compound	symmetry	system	functional	remark	result
HCOOH + bare wurtzite ZnO(10-10) system	-	0.75 intact molecules per nm²	r2SCAN+rVV10	at best metastable, as a reacted form is lower in r2SCAN+rVV10	net Bader charge of the adsorbate -0.17 e; ΔE_vac on adsorption 0.13 eV
rutile stannic oxide	-	Zn dopant on a Sn site (Zn(Sn)), charge 0, spin 1, about C2v symmetry, nucleus: Sn with 6 O at 2.01 to 2.14 Å, 2.14 Å from the atom with the most spin, mean of 2 alike	DD-PBE0 on HSE06 geometries	a lower, rearranged state exists; the isotropic part lacks core polarization	a_iso(¹¹⁹Sn) 75.9 MHz; ¹¹⁹Sn dipolar hyperfine coupling T (A∥ = a_iso + 2T) 2.80 MHz
amorphous InGaZnO_x (In/Ga/Zn molar ratio 2/1/3)	-	O atom (bonded to 4 Zn; 3.61 Å from the defect) at an O vacancy (charge +2; the missing O was bonded to 2 Ga and 1 Zn; nearest metals Ga at 1.4 Å, Zn at 2.2 Å, Ga at 2.5 Å, Zn at 2.7 Å and Zn at 2.8 Å)	r²SCAN	not checked against measurements; a learned potential made the glass; includes a lasting rearrangement of the glass; without the cell's charged background, about 0.2 eV higher per unit of positive charge; with the core hole its sign may differ	initial-state oxygen 1s core-electron binding energy minus its mean value in the film without defects -0.07 eV; initial-state ΔBE(O 1s) vs. the same atom without the defect 0.24 eV
wurtzite aluminium nitride	#186	Si–Si defect pair (Si(Al)–Si(Al)), charge 0, atom: N with 1 Si at 1.71 Å and 2 Al at 1.86 Å, 1.7 Å from the defect	HSE06 ΔSCF on r2SCAN geometries	such values missed their lab check	ΔE_B(N 1s) relative to the perfect crystal -0.49 eV
amorphous Ga-Zn-O with Ga:Zn = 1:1	-	Ga atom (with a share of the trapped electrons; neighbours O at 1.85, 1.96 and 2.06 Å; nearest metal Ga at 2.49 Å; 1.22 Å from the defect) at an O vacancy (charge 0; the missing O was bonded to 2 Ga and 2 Zn; nearest metals Ga at 1.2 Å, Ga at 1.6 Å, Zn at 2.4 Å, Zn at 2.4 Å and Zn at 3.4 Å)	r2SCAN ΔSCF	not checked against measurements; a learned potential made the glass	gallium 2p core-level binding energy minus its mean value in the film without defects -0.02 eV
4H-SiC	P63mc	F on C's site next to interstitial O, 4H polytype, charge 0, Cs symmetry, atom: the defect's O, with 2 Si as neighbours	r²SCAN	-	largest eigenvalue of the on-site force-constant matrix (all other atoms held fixed) 47.2 eV/Å²; intermediate principal value of the onsite force-constant tensor Φ_ii (all other atoms clamped) 18.9 eV/Å²; self-force constant along the softest principal axis with the rest of the lattice frozen 5.52 eV/Å²
the gas-phase abstraction Rh(Me-amd)(CO)2 + NH2 → Rh(CH3NC(CH2)NCH3)(CO)2 + NH3	-	Me-amd: N,N'-dimethylacetamidinate	transition-state theory with Eckart tunneling on PW6B95-D3(BJ)//ωB97X-D3(BJ)	not checked against measurements	log10 k_HPL at 100 °C (k in cm³/molecule/s) -16.0; log10 k_HPL at 200 °C (k in cm³/molecule/s) -15.5; log10 k_HPL at 300 °C (k in cm³/molecule/s) -15.2; log10 k_HPL at 400 °C (k in cm³/molecule/s) -14.9
O interstitial near the amorphous SiO2/amorphous InGaZnO4 interface	-	5.1 Å into amorphous InGaZnO4 from interface 1, bonded to 1 O at charge +2 and to 1 Ga + 1 In + 1 Zn at charge 0	HSE06	one site in one model; its depth differs with its charge	net spin moment, q = +1 1 μB; nearest-neighbour distance of the O atom (O–O), q = +1 1.289 Å; q_IAO(O), charge state +1 -0.24 e; Hirshfeld spin moment of the O atom carrying the most spin, charge state +1 0.48 μB
polar orthorhombic hafnium dioxide	#29	Sc–Al defect pair (Sc(Hf)–Al(Hf)), charge -1, spin 1/2, about C1 symmetry, nucleus: Hf with 7 O at 2.06 to 2.33 Å, 3.61 Å from the atom with the most spin	HSE06	this charge is never the stable one; the electron may be partly the host's own; the isotropic part lacks core polarization	¹⁷⁷Hf Fermi contact hyperfine interaction -3.40 MHz; axial part (A∥ − A_iso)/2 of the ¹⁷⁷Hf hyperfine tensor 0.28 MHz
hexagonal rhenium (Re)	#194	Bi solute atom at an Re lattice site near the I2 SF on (0001)	RPBE on r2SCAN geometries	not checked against measurements; the reference site may not be converged	segregation energy at the site closest to the fault plane (negative = bound) -0.187 eV
hexagonal tungsten monocarbide (WC)	#187	Cr interstitial (Cr(i))	RPBE on r2SCAN geometries	not checked against measurements	Cr defect formation energy (reference: elemental bulk Cr) 7.53 eV
aqueous-phase reaction in which ClO⁻ oxidizes the Ge-Ge bond of the germanium model cluster Ge(OH)3-GeH3	-	oxidation by a one-step mechanism, 1 mol dm⁻³ etchant, 3 explicit water molecules added	ωB97M-V/C-PCM//B3LYP-D4	this method missed its lab check; only the oxidant's O transfer was searched, and its Cl transfer may be much faster; ωB97M-V's barriers for Ge and SiGe are far above those from measured etch rates	Gibbs energy of activation at 25 °C taken as the largest increase from the reactants or any preceding minimum 69.1 kJ mol⁻¹; per-bond log10 TST rate (rate in s⁻¹) for 1 M etchant at T = 25 °C 0.7
zincblende gallium(III) arsenide	#216	Na dopant on a Ga site (Na(Ga)), charge -1, spin 1/2, about C3v symmetry, nucleus: As with 3 Ga at 2.44 Å and 1 Na at 2.68 Å, with the most spin	DD-PBE0 on HSE06 geometries	-	site spin magnetisation (Voronoi-cell integration) 0.456 electrons
unsupported orthorhombic TiO2(110) film (α-PbO2 type, Pbcn, 4 cation layers)	-	Miller indices referred to a 4.5 × 5.5 × 4.9 Å cell, 2 HF adsorbed per 35 Å² surface cell on each side	r2SCAN+rVV10	not checked against measurements	E_surf (mean of both faces, relative to the crystal and free HF at 0 K) -0.41 J m⁻²; E_ads per HF on the clean slab (negative if exothermic) -1.955 eV
AlAs (space group F-43m) doped with 6.8×10²⁰ cm⁻³ C occupying 3.12% of the As sublattice	-	periodic dopants in charge state q = 0, undoped lattice parameters from r2SCAN, w/o SOC	TASK on r2SCAN geometries	not checked against measurements	penetration of the Fermi level into the valence band of the impurity-free host with as many holes in a uniform negative background 0.144 eV
hafnium zirconate (HfZrO4)	#7	Au dopant on a Hf site (Au(Hf)), N↑ − N↓ equivalent to 1 μB at q = -2 and 0 μB at q = -3	HSE06	it has rearranged away from the named sites; one vibration describes it poorly; such barriers missed their lab check, and real ones can be far lower	classical electron capture barrier at charge -2 from the configuration coordinate diagram 0.47 eV; non-radiative electron-capture barrier by Marcus theory, starting from charge state -2 0.09 eV
amorphous In-Ga-O with In:Ga = 1:5	-	Ga atom (neighbours O at 1.85, 1.85 and 1.85 Å; H at 1.59 Å; nearest metal Ga at 2.96 Å; 1.59 Å from the defect) at interstitial H (charge -1; as H on metal; nearest metals Ga at 1.6 Å, In at 2.3 Å, Ga at 3.0 Å, In at 3.1 Å and Ga at 3.2 Å)	r²SCAN	such values missed their lab check; a learned potential made the glass; usually not the lowest form at this charge	quadrupole interaction constant C_Q of the ⁷¹Ga nucleus -7.4 MHz; asymmetry parameter η of the electric field gradient tensor 0.75
amorphous Ga-Zn-O with Ga:Zn = 1:5	-	Ga atom (bonded to 4 O at 1.82 to 1.88 Å) (the higher in coupling of 2 such), undefected host, quenched structure no. 7	LAK on r2SCAN geometries	such values missed their lab check; a learned potential made the glass	quadrupole interaction constant C_Q of the ⁷¹Ga nucleus 13.4 MHz
interstitial C near the interface of nitrided SiO2 on 4H-SiC(11-20)	-	0.1 Å into the amorphous SiO2 from interface 2, bonded to 1 H + 1 N + 1 Si at charge +2, bonded to 1 O + 2 Si at charge -2, Fermi level at the VBM of 4H-SiC, against graphite	r²SCAN	one site in one model; the defect moves or rebonds away from this site; not checked against measurements	formation energy, charge state +2 3.67 eV; formation energy, charge state +1 3.43 eV; formation energy, charge state 0 3.35 eV
NH3* → NH2* + H* on acac-precovered Mo(110) (1.7 acac/nm²)	-	1.75 nm² cell, acac: acetylacetonate	harmonic transition-state theory on optB88-vdW//rev-vdW-DF2	the same calculation in rev-vdW-DF2 missed its lab check on clean surfaces' barriers; the search may have missed a lower arrangement of the layer	decadic logarithm of the forward rate coefficient in s⁻¹ at 200 °C 5.5; decadic logarithm of the forward rate coefficient in s⁻¹ at 300 °C 6.7; decadic logarithm of the forward rate coefficient in s⁻¹ at 400 °C 7.6; lg(k_rev/s⁻¹) at 300 °C, site-normalised, unit coverages -3.1
single H atom bound to the Si-terminated tetragonal WSi2(112) slab already carrying 7.2 N adatoms per nm²	-	surface cell area 1.24 nm²	rev-vdW-DF2	the surface itself rearranges	d(H_ads–Si_surf), shortest 1.50 Å
the reaction AlH(CH3)2* → Al(CH3)2* + H* on Al/Sc-terminated Al3Sc(111) precovered with 8.6 Cl per nm²	-	1.16 nm² cell	r2SCAN+rVV10//rev-vdW-DF2	the same calculation in rev-vdW-DF2 missed its lab check on clean surfaces' barriers; the saddle has no imaginary mode on a rigid slab; the layer rearranges into a higher form than its reference, and a lower one may exist	forward activation barrier from the adsorbed reactant 0.05 eV
clean GaN(11-20)	-	reaction B(C2H5)3(g) → B(C2H5)2* + C2H5* (dissociative adsorption; B(C2H5)2 goes to the N atom and C2H5 to the Ga atom) at two bonded surface atoms (bare Ga and bare N), 1.14 nm² cell	HSE06-D3(BJ)//r2SCAN+rVV10	r2SCAN+rVV10 missed its lab check on barriers	energy barrier relative to the adsorbed reactants 0.44 eV; transition-state energy relative to the separated reactants -1.54 eV; reverse barrier 1.08 eV; overall barrier height, max(E_j − E_i) over all states i and later states j 0.44 eV
ferroelectric Pca2_1 ZrO2(001) film sandwiched between W(110) electrodes under short-circuit conditions	-	8 cation planes thick, bcc W strained to fit the film, abrupt single-domain model, polarization counted from cubic fluorite, with 1/2 H added for each outermost cation at its top interface	TASK on r2SCAN+rVV10 geometries	not checked against measurements; such voltages were far off in lab checks, mostly with the wrong sign	built-in potential at zero displacement field (top minus bottom electron barrier) -0.11 V